When the gas-phase dissociation Cu(NEtMe) → Cu + NEtMe is calculated with PBE0-D3(BJ)//ωB97X-D3(BJ) (remark: not checked against measurements), the BDE at 0 K is 1.74 eV.
When the gas-phase dissociation Se(OEt)2 → Se(OEt) + OEt is calculated with CCSD(T)//ωB97X-D3(BJ) (remark: not checked against measurements; a structure keeps a stray imaginary mode), the BDE at 0 K is 2.51 eV.
We ran CCSD(T)//ωB97X-D3(BJ) on cleavage of the TaF<sub>3</sub>Cl–Cl bond in gas-phase TaF<sub>3</sub>Cl<sub>2</sub> (remark: not checked against measurements) and found that its BDE at 0 K is 4.15 eV.
We ran ωB97M-V//ωB97X-D3(BJ) on cleavage of the WOCl<sub>3</sub>–Cl bond in gas-phase WOCl<sub>4</sub> (remark: not checked against measurements) and found that its BDE at 0 K is 2.75 eV.
We ran CCSD(T)//ωB97X-D3(BJ) on the gas-phase dissociation NbO2Br → NbO2 + Br (remark: not checked against measurements; some of this molecule's thresholds have a large triples correction) and found that its BDE at 0 K is 4.04 eV.
We ran B2GP-PLYP-D3(BJ)//ωB97X-D3(BJ) on cleavage of the RuH(CO)<sub>3</sub>–H bond in gas-phase RuH<sub>2</sub>(CO)<sub>3</sub> (remark: not checked against measurements) and found that its BDE at 0 K is 2.94 eV.
We ran CCSD(T)//ωB97X-D3(BJ) on the gas-phase dissociation Mo(PF3) → Mo + PF3 (remark: not checked against measurements; a ground state's spin is unsure) and found that its BDE at 0 K is 0.07 eV.
When the gas-phase dissociation IrCp(py) → Ir(py) + Cp (py: pyridine) is calculated with ωB97M-V//ωB97X-D3(BJ) (remark: not checked against measurements), the BDE at 0 K is 5.10 eV.
We ran r²SCAN-D4//ωB97X-D3(BJ) on the gas-phase dissociation GeCl3(OPh) → GeCl2(OPh) + Cl (remark: not checked against measurements) and found that its BDE at 0 K is 3.74 eV.
We ran ωB97M-V//ωB97X-D3(BJ) on cleavage of the HfCl(OH)<sub>2</sub>–Cl bond in gas-phase HfCl<sub>2</sub>(OH)<sub>2</sub> (remark: not checked against measurements) and found that its BDE at 0 K is 5.35 eV.
We ran PBE0-D3(BJ)//ωB97X-D3(BJ) on cleavage of the TiF<sub>3</sub>(AsH<sub>3</sub>)–F bond in gas-phase TiF<sub>4</sub>(AsH<sub>3</sub>) (remark: not checked against measurements) and found that its BDE at 0 K is 5.41 eV.
We ran B2GP-PLYP-D3(BJ)//ωB97X-D3(BJ) on the gas-phase dissociation TeMeBr → TeBr + CH3 (remark: not checked against measurements) and found that its BDE at 0 K is 2.13 eV.
When the reaction SiH<sub>3</sub>SiH(g) → SiH(g) + SiH<sub>3</sub>(g) is calculated with PBE0-D3(BJ)//ωB97X-D3(BJ) (remark: not checked against measurements), the BDE at 0 K is 2.58 eV.
We ran ωB97M-V//ωB97X-D3(BJ) on the gas-phase dissociation SiHMe → SiH + CH3 (remark: not checked against measurements) and found that its BDE at 0 K is 3.19 eV.
When the reaction SiF<sub>3</sub>(OAc)(g) → SiF<sub>3</sub>(g) + OAc(g) is calculated with B2GP-PLYP-D3(BJ)//ωB97X-D3(BJ) (remark: not checked against measurements), the BDE at 0 K is 5.33 eV.
When the gas-phase dissociation iPrOH → CH3CHOH + CH3 (parent molecule: isopropanol) is calculated with PBE0-D3(BJ)//ωB97X-D3(BJ) (remark: not checked against measurements), the BDE at 0 K is 3.51 eV.